DFT results

With GGA-PBEsol, we obtain for a neutral P vacancy (4-fold site) in rhombohedral Cd$_{4}$KP$_{3}$ [R-3m, no. 166] (under -3% of biaxial strain in the (0001) plane, 32-atom cell, from the pure elements) a defect formation energy of 1.34 eV. With r2SCAN meta-GGA, we obtain for a neutral Nb vacancy in hexagonal NbSe$_{4}$W [P-6m2, no. 187] (24-atom cell, from the pure elements) (remark: doubtful: it includes the strain energy of another functional's geometry) a defect formation energy of 4.48 eV. Calculations on a neutral Ga-on-Sc antisite defect in rhombohedral GaN$_{2}$Sc [R-3m, no. 166] (28-atom cell, from the pure elements) with MACE-MPA-0 (machine-learned potential) yield a defect formation energy of 3.89 eV. Calculations on a neutral O vacancy (4-fold site) in trigonal LaO$_{3}$Y [P3m1, no. 156] (30-atom cell, from the pure elements) with MACE-MPA-0 (machine-learned potential) yield a defect formation energy of 5.94 eV. With MACE-MPA-0+D3(BJ) (machine-learned potential), we obtain for a neutral native Te interstitial in trigonal Te (27-atom cell, from the pure elements) (remark: doubtful: it relaxed to a cell whose proportions differ from the given one's by over 8%) a defect formation energy of 2.27 eV. With GGA-PBE, we obtain for a neutral Zr vacancy in D022 Al$_{3}$Zr [I4/mmm, no. 139] (36-atom cell, Al-rich) a defect formation energy of 1.04 eV. Calculations on a neutral Li vacancy (13-fold site) in cubic Li$_{15}$Si$_{4}$ [I-43d, no. 220] (38-atom cell, Li-rich) with rSCAN (remark: doubtful: it includes the strain energy of another functional's geometry) yield a defect formation energy of 1.32 eV. Calculations on a neutral Sn vacancy in δ-AuSn (32-atom cell, Au-rich) with MACE-MPA-0 (machine-learned potential) yield a defect formation energy of 0.67 eV.